Calculated properties

Compound & Symmetry & Case & Method & Remark & Result \\
\hline
Eu$_2$PBr & R$\bar{3}$m & (11$\bar{2}$0) slab, 6.3 Å film & HSE06 hybrid DFT & - & largest spin moment on one atom 6.936 μB \\
Hg2SiS4 & I-42m & - & HSE06 hybrid DFT & - & calculated band gap 2.11 eV \\
Cu$_6$Au$_5$Mn & Immm & - & HSE06 hybrid DFT & - & calculated band gap 0.00 eV \\
Ba$_2$SiO$_2$S$_2$ & P2$_1$/m & - & MACE-MPA-0+D3(BJ) (machine-learned potential) & - & shear modulus (Hill average) 20.98 GPa; Young's modulus (Hill average) 54.21 GPa; Poisson's ratio (Hill average) 0.292; longitudinal speed of sound in a polycrystal 4.074 km/s; transverse speed of sound in a polycrystal 2.208 km/s; elastic Debye temperature 261.8 K \\
Ni$_4$CaSi$_2$ & I4/mcm & (101) slab, 7.6 Å film & DFT (PBEsol) & - & surface energy 1.84 J/m² \\
GaIn$_3$Rh$_4$Zr$_4$ & Imm2 & - & LAK & - & density of states within about 0.4 eV of the Fermi level 0.653 states/eV per atom \\
Ti2NbIn & Cmcm & (001) surface, 4.7 Å film & DFT (PBEsol) & doubtful: the cells may differ in a second way, such as a distortion that only some of them made, so their differences needn't come from the stated change & density of states within about 0.2 eV of the Fermi level 1.311 states/eV per atom \\
MgCa$_5$ & P$\bar{6}$2m & neutral calcium vacancy defect (VCa) (next to 10 Ca and 2 Mg), 36-atom cell, Mg-rich & OFR2 & doubtful: it includes the strain energy of another functional's geometry & formation energy 1.06 eV \\
Ag$_2$SiO$_3$ & Pmmn & - & SevenNet-0 (machine-learned potential) & - & elastic Debye temperature 296.6 K \\
AlGaMgO$_4$ & Imma & - & G0W0+BSE & - & refractive index at 589 nm with excitons 1.797 \\
NiSi & - & (001) film, about 8 Å thick & DFT (PBEsol) & - & density of states within about 0.2 eV of the Fermi level 0.452 states/eV per atom \\
SnGaHf$_4$N$_2$ & P$\bar{6}$m2 & - & DFT (PBEsol) & - & bulk modulus 166 GPa \\